{"formula": "ordered In0.5Ga0.5N", "sg": "P3m1", "xc": "PET-OMat-S (machine-learned potential)", "bulk elastic modulus [GPa]": 137}
{"formula": "ordered Sn0.5Si0.5O2", "sg": "P2", "xc": "MACE-MPA-0 (machine-learned potential)", "bulk elastic modulus [GPa]": 35}
{"formula": "strontium lead titanium oxide SrPbTi2O6", "sg": "Pmm2", "xc": "GGA-PBEsol", "bulk elastic modulus [GPa]": 122}
{"formula": "ZnCl2", "sg": "R-3m", "measured": "ZnCl2 (distorted CdI2 type): bulk modulus 45 GPa (high-pressure form)", "xc": "PBE+D3(BJ)", "bulk elastic modulus [GPa]": 26}
{"formula": "Cu-Co-Pt-Ni compound CuCoPtNi", "sg": "Pmmm", "xc": "EAM (force field)", "bulk elastic modulus [GPa]": 189}
{"formula": "scandium copper indium oxide ScCu2InO4", "sg": "P-3m1", "xc": "r²SCAN", "bulk elastic modulus [GPa]": 145}
{"formula": "ordered In0.5Al0.5As", "sg": "P-4m2", "case": "fixed InAlP2 cell", "xc": "GGA-PBEsol", "bulk elastic modulus [GPa]": 101}
{"formula": "indium vanadium oxide In4V2O7", "sg": "P-3m1", "xc": "GGA-PBE", "bulk elastic modulus [GPa]": 32}
{"formula": "SrMgTi2O6", "sg": "Fm-3m", "xc": "GGA-PBEsol", "bulk elastic modulus [GPa]": 190}
{"formula": "ordered NiGe0.125Si0.875", "sg": "Pm", "xc": "MACE-MPA-0 (machine-learned potential)", "bulk elastic modulus [GPa]": 161}
{"formula": "scandium copper gallium oxide ScCu2GaO4", "sg": "P-3m1", "xc": "LDA", "bulk elastic modulus [GPa]": 163}
{"formula": "wurtzite CdTe", "sg": "P63mc", "measured": "CdTe (zincblende, F-43m): bulk modulus 42 GPa", "xc": "revPBE+D3", "bulk elastic modulus [GPa]": 39}